Calculated properties

the gas-phase ion-pair formation e⁻ + PCl2(NHtBu) → PCl2⁻ + NHtBu⁺ (rearranged) + e⁻; CCSD(T)//ωB97X-D3(BJ) (remark: not checked against measurements); thermochemical threshold energy at 0 K: 6.74 eV
splitting of surface-bound SiH4 into adsorbed SiH3 and one hydrogen adatom on the silicon-terminated (110) face of Mo3Si precovered with 17.7 fluorine atoms per square nanometer, lateral cell area: 1.35 nm²; harmonic transition-state theory on optB88-vdW//rev-vdW-DF2 (remark: the same calculation in rev-vdW-DF2 missed its lab check on clean surfaces' barriers; the surface itself rearranges; it may split as it lands; the barrier may be too high, as the path starts above the reactants' lowest state; the layer rearranges into a higher form than its reference, and a lower one may exist); log10 of the forward rate constant in s⁻¹ (200 °C): -14.3; log10 of the forward rate constant in s⁻¹ (300 °C): -10.0; log10 of the forward rate constant in s⁻¹ (400 °C): -7.1
amorphous In-Zn oxide (In:Zn = 1:3), Zn atom (bonded to 4 O; 3.76 Å from the defect) at interstitial H (charge +1; as a hydroxyl; nearest metals Zn at 2.2 Å, Zn at 2.3 Å, Zn at 2.5 Å, Zn at 2.7 Å and Zn at 2.7 Å); r2SCAN (remark: not checked against measurements; a learned potential made the glass; without the cell's charged background, about 0.2 eV higher per unit of positive charge; with the core hole its sign may differ); initial-state Zn 1s binding-energy shift (relative to its element's mean in the defect-free film): 0.11 eV; initial-state Zn 1s binding-energy shift (relative to the same atom without the defect): -0.10 eV
V_O+H near the SiO2/Si0.75Ge0.25(001) interface, with the Si0.75Ge0.25 strained to Si, a-SiO2 side of interface 1, d = 1.8 Å; HISS (remark: one site in one model; not checked against measurements); binding energy (positive if bound) relative to a free H atom (Fermi level at the VBM of Si0.75Ge0.25): 2.31 eV
OH/H-terminated Si(100)-(2×1) (one of each per dimer, all OH on the same side of the dimer row), N atom (in a molecule with no bond to the surface; bonded to 3 H; accepting an H bond from O, donating an H bond to O) of intact adsorbed NH3, coverage 0.85 × 10¹⁴ cm⁻²; r2SCAN on r2SCAN+rVV10 geometries (remark: the surface is metastable, as it has a lower form); Bader charge of N (ground state): -1.28 e; Bader charge of N (with the core hole, counting its charge): -1.32 e; adsorbate's gain of Bader electrons with the core hole (which overstates the charge transfer): 0.16
missing O atom near the interface of an Al2SiO5 film on GaN(0001), interface 1: Ga-polar GaN (0001) vs. amorphous Al2SiO5, site 3.0 Å inside the Al2SiO5, bonded to 1 Al + 1 Si; TASK (remark: one site in one model; a metastable level in HSE06; the same calculation in HSE06 missed its lab check); transition level above valence band of GaN (+1/0): 1.22 eV
CH2CH* → CH2C* + H*, Al/Cu-terminated η2-CuAl(001), axes b < c < a; optB88-vdW//rev-vdW-DF2 (remark: the same calculation in rev-vdW-DF2 missed its lab check); activation barrier from the adsorbed reactant: 1.52 eV
AlI3/NiAl(100) (Al-terminated); optB88-vdW//rev-vdW-DF2 (remark: the same calculation in rev-vdW-DF2 missed its lab check; some starts fell apart, so it may be short-lived); adsorption energy (negative if bound): -3.18 eV; formation energy (against Al(s), HI(g) and H2(g)): -6.13 eV
C [Fd-3m], N on C's site at the 90° Shockley partial, Burgers vector 1/6⟨112⟩, line along ⟨110⟩, glide plane (111), core structure: glide set, with the double-period reconstruction, one defect per 10.1 Å of line; HSE06 on r2SCAN geometries (remark: the same calculation in r2SCAN missed its lab check in Si); binding energy to the dislocation (positive if they attract, Fermi level 0.01 eV above the valence band): 0.43 eV; binding energy to the dislocation (positive if they attract, Fermi level 4.81 eV above the valence band): 3.19 eV
gaseous SiEt3Cl, name: chlorotriethylsilane; G0W0@ωB97X-D3(BJ)//ωB97X-D3(BJ); binding energy of occupied level 7 (counted from the highest, with levels of like energy grouped): 13.2 eV; binding energy of occupied level 8 (counted from the highest, with levels of like energy grouped): 13.6 eV; binding energy of occupied level 9 (counted from the highest, with levels of like energy grouped): 14.1 eV; binding energy of occupied level 10 (counted from the highest, with levels of like energy grouped): 14.7 eV; binding energy of occupied level 11 (counted from the highest, with levels of like energy grouped): 15.3 eV; binding energy of occupied level 12 (counted from the highest, with levels of like energy grouped): 15.7 eV
tetragonal barium titanate, Co atom occupying a Ti lattice site; HSE06 (remark: the perfect host is probably unstable at 0 K; less sure for a partly filled d or f shell; a charge may not be stable; the host's gap is unsure; this method missed its lab check); transition level below conduction band (-2/-3): 0.06 eV
a-InZnO (In:Zn = 1:1), O atom (bonded to 3 In and 1 Zn; 2.87 Å from the defect) at an O vacancy holding one H (charge +1; as H on metal; the missing O was bonded to 3 In and 1 Zn; nearest metals Zn at 1.8 Å, In at 2.2 Å, In at 2.3 Å, In at 2.8 Å and In at 2.9 Å); r2SCAN (remark: such values missed their lab check; a learned potential made the glass); quadrupole coupling C_Q of ¹⁷O: 1.08 MHz; field-gradient asymmetry η: 0.42
SiH3CH3* → SiH2CH3* + H* on Co/Si-terminated CoSi(100) with 0.6 iPr-dad per nm², 1.56 nm² cell, iPr-dad: 1,4-diisopropyl-1,4-diazabutadiene; r2SCAN+rVV10//rev-vdW-DF2 (remark: the same calculation in rev-vdW-DF2 missed its lab check on clean surfaces' barriers; the slab's lower magnetic state isn't used; the clean surface's value is doubtful; the clean surface's cell may differ in width); energy of the transition state less that on the clean surface, both relative to the gas: 0.05 eV
reaction TiCpCl3* → TiCpCl2* + Cl* on Al-terminated γ-TiAl(110) precovered with 3.7 CH3CH(CH2)CH3 per nm², lateral cell area: 1.37 nm²; optB88-vdW//rev-vdW-DF2 (remark: the same calculation in rev-vdW-DF2 missed its lab check on clean surfaces' barriers; the barrier may be too high, as the path starts above the reactants' lowest state; the surface itself rearranges; the layer rearranges into a higher form than its reference, and a lower one may exist; may include a further rebuilding of the surface); energy of the transition state relative to the gas-phase reactant: 0.02 eV
a-InZnO (In:Zn = 1:5), O atom (bonded to 2 In and 2 Zn at 1.93 to 2.30 Å), pristine, quenched model 6; r2SCAN with semicore states (remark: such values missed their lab check; a learned potential made the glass); quadrupole coupling C_Q of ¹⁷O: -2.47 MHz
SiO2 on GaN(1-100), Si atom (bonded to 3 O at 1.62 to 1.66 Å and 1 Si at 2.44 Å; 1.4 Å from the defect's centre; 5.7 Å into the amorphous SiO2 from the interface) at an O vacancy (charge 0; 5.5 Å into the amorphous SiO2 from the interface) in a stack; HSE06 ΔSCF (remark: atoms' shifts narrowly missed their lab check; one small model of the interface; the frozen core made Si's shifts 12% too large in test molecules); core-level Si 2p binding-energy shift (relative to the mean line inside the amorphous SiO2 without the defect): -0.42 eV
wurtzite aluminum nitride [P63mc], C-Mg pair (C_N–Mg_Al), charge 0, spin 1, about Cs symmetry, nucleus: Al with 3 N at 1.86 to 1.90 Å and 1 C at 1.95 Å, 1.95 Å from the atom with the most spin; HSE06 (remark: the ground state is unsure; the isotropic part lacks core polarization); isotropic ²⁷Al hyperfine coupling a: -24.0 MHz; axial ²⁷Al hyperfine coupling b (A∥ = a + 2b): 0.90 MHz
hexagonal pentatitanium trisilicide (Ti5Si3) [P63/mcm], V_Si–Br complex, Br adjacent to 9 Ti and 2 Si, including the cost of creating the Si vacancy, relative to gas-phase Br2 and pure silicon; r2SCAN+rVV10 on rescaled r2SCAN geometries (remark: not checked against measurements); solution energy (without zero-point energy): 1.67 eV; solution energy (with zero-point energy from r2SCAN): 1.69 eV
amorphous 5:1:3 indium-gallium-zinc oxide, O atom (bonded to 2 In and 1 Zn; 2.90 Å from the defect) at an O vacancy with one H 2.5 Å away (charge -1; as H on metal; the missing O was bonded to 2 In, 1 Ga and 1 Zn; the metals nearest to the vacant site are In at 1.8 Å, In at 1.9 Å, In at 2.7 Å, In at 3.3 Å and Ga at 3.6 Å); r2SCAN (remark: such values missed their lab check; a learned potential made the glass; it may ionize in a larger cell; metals trap two of the electrons, and in HSE06 such forms are almost never as stable as charge +1); quadrupole coupling C_Q of ¹⁷O: 3.31 MHz; field-gradient asymmetry η: 0.81
CO2 adsorbed at the bare (110) facet of InP, associative (non-dissociative) adsorption at 0.68 nm⁻²; r2SCAN+rVV10; net Bader charge on the adsorbate: -0.05 e; vacuum level shift on adsorption: -0.11 eV
CoSi2 [Fm-3m], F migration by the interstitial mechanism, at the highest saddle for diffusion in three dimensions, F next to 1 Si and 1 Co; r2SCAN (remark: rough, from a coarse k-mesh); relaxation volume: 12.7 Å³
adsorbed indium cluster of 5 atoms on clean TiC(100), most favorable adsorption geometry found, cluster unreacted with the surface; r2SCAN+rVV10 (remark: this method missed its lab check; a larger cell may hold a lower, longer shape); binding energy per atom against isolated adatoms (positive if bound): 0.41 eV; energy to detach one atom as an isolated adatom: 0.60 eV; binding energy per atom against free atoms (positive if bound): 2.71 eV; energy to split into adsorbed clusters of 3 and 2 atoms: 1.38 eV
Pd substituting for one Mo atom at a depth of 4.6 Å in Mo(100); RPBE on rescaled rev-vdW-DF2 geometries (remark: the same calculation in rev-vdW-DF2 missed its lab check on pure metals); substitution energy (Pd taken from solid Pd, Mo returned to solid Mo): 0.84 eV
Ag_3 on clean rutile TiO2(110), unreacted on the surface; r2SCAN+rVV10 (remark: this method missed its lab check; depends on the slab's thickness); energy of the heaped or upright form less the flat-lying form: -0.05 eV
ferroelectric Pca2_1 Hf0.5Zr0.5O2(001) film sandwiched between N-terminated HfN(111) electrodes under short-circuit conditions, t_FE = 8 cation layers, ordered cations, B1-HfN strained to the FE lattice, abrupt monodomain model, P vs. cubic fluorite; LDA on r2SCAN+rVV10 geometries (remark: not checked against measurements; the electrode is strained by up to 5.3%; an electrode reconstructed; sensitive to spin); out-of-plane electric field in the film (negative if it opposes the polarization): -3.4 MV/cm
4H-SiC (11-20), clean, Cl atom (in Cl3Si; bonded to Si, and to Si of the surface) of reacted SiCl4 (split into Cl3Si (on C and Si) and Cl (on Si)), coverage 0.93 × 10¹⁴ cm⁻²; r2SCAN ΔSCF on r2SCAN+rVV10 geometries (remark: its lab check passed, but had no case like this; other products may be lower); core-level Cl 2p3/2 binding energy (from the vacuum level of the adsorbate-free surface, calibrated to one measured line): 206.10 eV
a-GaZnO (Ga:Zn = 5:1), Ga atom (bonded to 6 O at 1.87 to 2.19 Å), pristine, quenched model 8; LAK on r2SCAN geometries (remark: such values missed their lab check; a learned potential made the glass); quadrupole coupling C_Q of ⁷¹Ga: -17.9 MHz
a-InGaO (In:Ga = 1:5), Ga atom (bonded to 4 O; 2.70 Å from the defect) at interstitial H (charge +1; as a hydroxyl; nearest metals Ga at 2.4 Å, In at 2.6 Å, Ga at 2.7 Å, Ga at 2.9 Å and Ga at 3.0 Å); HSE06 on r2SCAN geometries (remark: such values missed their lab check; a learned potential made the glass); quadrupole coupling C_Q of ⁷¹Ga: 15.0 MHz
HfSSe on SnS2 with the Se plane at the interface (Se-Hf-S upward), sliding from AbC AbC to AbC BcA stacking, site letters run upward, cations lowercase and anions uppercase, layers constrained to equal in-plane lattice constants; optB86b-vdW (remark: not checked against measurements); lattice constant: 3.669 Å; change in the electrostatic potential step (vacuum above minus below): 36.7 mV; switchable 2D polarization (half the magnitude of the change in the vertical dipole per area): 0.162 pC/m
product complex of the gas-phase ligand exchange Ta((CH3)3CN)(N(CH3)2)3 + BCl3 → Ta((CH3)3CN)(N(CH3)2)2Cl + BCl2N(CH3)2, multiplicity: singlet; ωB97X-D3(BJ); Ta-N distance (bond that the reaction breaks): 2.28 Å; Ta-N Mayer bond order (bond that the reaction breaks): 0.44; B-Cl distance (bond that the reaction breaks): 4.51 Å; B-Cl Mayer bond order (bond that the reaction breaks): 0.00; Ta-Cl distance (bond that the reaction forms): 2.38 Å; Ta-Cl Mayer bond order (bond that the reaction forms): 1.00
gas-phase dissociative ionization e⁻ + VH(vinyl)3 → VH(vinyl)2 + C2H3⁺ + 2 e⁻; ωB97M-V//ωB97X-D3(BJ) (remark: not checked against measurements; unsure, as CCSD(T) disagrees); thermochemical threshold energy at 0 K: 10.49 eV
rhombohedral (R3m) InGaZnO4 in which 6.25% of the Zn is replaced by W ([W] = 7.7×10²⁰ cm⁻³), Ga and Zn in different layers, q = 0 dopant with periodic images, r2SCAN lattice of the undoped host, site point group 3m, no SOC; TASK on r2SCAN geometries (remark: not checked against measurements); Fermi level above the conduction band edge: 1.321 eV